DFT results

Co₂FeRh (Pmm2, #25) | PET-OMat-S (machine-learned potential) (remark: not the ground state) | wavenumber of the lowest-lying optical phonon at the Brillouin zone centre (negative if imaginary): 128.9 cm^-1
Ge₃N₈Si₃ (R3, #146) | DFT-PBEsol | wavenumber of the lowest-lying optical phonon at the Brillouin zone centre (negative if imaginary): 171.0 cm^-1 | mean electronic dielectric constant ε∞: 5.187 | orientationally averaged refractive index in the long-wavelength limit: 2.277 | linear birefringence (e-ray index minus o-ray index): 0.011
MnCrB8 (P2/m) | PET-OMat-S (machine-learned potential) | wavenumber of the lowest-lying optical phonon at the Brillouin zone centre (negative if imaginary): 275.9 cm^-1
CoCu₄Ni₃ (P-4m2, #115) | DFT-PBEsol | wavenumber of the lowest-lying optical phonon at the Brillouin zone centre (negative if imaginary): 140.7 cm^-1
TiCu2Al (P4/mmm) | HISS | wavenumber of the lowest-lying optical phonon at the Brillouin zone centre (negative if imaginary): 143.0 cm^-1
AuHf₅Pt₄ (P4/mmm, #123) | PET-OMat-S (machine-learned potential) | wavenumber of the lowest-lying optical phonon at the Brillouin zone centre (negative if imaginary): 25.53 cm^-1
Be3HgS4 (P-43m) | PET-OMAD-S (machine-learned potential) | wavenumber of the lowest-lying optical phonon at the Brillouin zone centre (negative if imaginary): 87.28 cm^-1
CH₃N₃O₂Se (P-1, #2), under an applied pressure of 4 GPa | r²SCAN+D3(BJ) | wavenumber of the lowest-lying optical phonon at the Brillouin zone centre (negative if imaginary): 55.33 cm^-1
Cr3FeS4 (I-42m) | MACE-MPA-0 (machine-learned potential) | wavenumber of the lowest-lying optical phonon at the Brillouin zone centre (negative if imaginary): 37.26 cm^-1
Ag7Ni2 (I4/mmm) | PET-OMat-S (machine-learned potential) | wavenumber of the lowest-lying optical phonon at the Brillouin zone centre (negative if imaginary): 39.95 cm^-1
CdSn₄Te₅ (P-6m2, #187) | PET-MAD-S 1.6 (machine-learned potential) | wavenumber of the lowest-lying optical phonon at the Brillouin zone centre (negative if imaginary): 14.54 cm^-1
Sc4GaC2Bi (P-6m2) | DFT-PBEsol | wavenumber of the lowest-lying optical phonon at the Brillouin zone centre (negative if imaginary): 51.07 cm^-1
Al₄N₂PSb (Amm2, #38) | PET-MAD-S 1.6 (machine-learned potential) (remark: doubtful: it relaxed to a cell whose proportions differ from the given one's by over 8%) | wavenumber of the lowest-lying optical phonon at the Brillouin zone centre (negative if imaginary): 92.23 cm^-1
Fe₂GaU₂ (P4/mbm, #127) | PET-OMat-S (machine-learned potential) | wavenumber of the lowest-lying optical phonon at the Brillouin zone centre (negative if imaginary): 21.65 cm^-1
Y4AuHg (P4/mmm) | MACE-MPA-0 (machine-learned potential) | wavenumber of the lowest-lying optical phonon at the Brillouin zone centre (negative if imaginary): 40.79 cm^-1
C₂Mn₆O (Cmmm, #65) | DFT-PBEsol | wavenumber of the lowest-lying optical phonon at the Brillouin zone centre (negative if imaginary): -81.57 cm^-1
CuInTe₂ (Pm, #6) | rev-vdW-DF2 | wavenumber of the lowest-lying optical phonon at the Brillouin zone centre (negative if imaginary): 18.57 cm^-1
AgPdTi₂ (Fm-3m, #225) | PET-OMat-S (machine-learned potential) | wavenumber of the lowest-lying optical phonon at the Brillouin zone centre (negative if imaginary): 66.63 cm^-1
Fr₂H₆Zr (P-3m1, #164) | DFT-PBEsol | wavenumber of the lowest-lying optical phonon at the Brillouin zone centre (negative if imaginary): -730.0 cm^-1
GePbSi₃ (Imm2, #44) | PET-OMat-S (machine-learned potential) | wavenumber of the lowest-lying optical phonon at the Brillouin zone centre (negative if imaginary): 43.24 cm^-1
NiAgCu2Al6 (P3m1) | DFT-PBEsol | wavenumber of the lowest-lying optical phonon at the Brillouin zone centre (negative if imaginary): 77.82 cm^-1
Ag₂FeO₆Se₂ (R-3m, #166) | DFT-PBEsol (remark: not the ground state) | wavenumber of the lowest-lying optical phonon at the Brillouin zone centre (negative if imaginary): -82.96 cm^-1
FeLi₂Ni (P4mm, #99) | PET-OMat-S (machine-learned potential) | wavenumber of the lowest-lying optical phonon at the Brillouin zone centre (negative if imaginary): 160.7 cm^-1
CdPbTe₂ (R3m, #160) | PET-OMat-S (machine-learned potential) | wavenumber of the lowest-lying optical phonon at the Brillouin zone centre (negative if imaginary): 16.90 cm^-1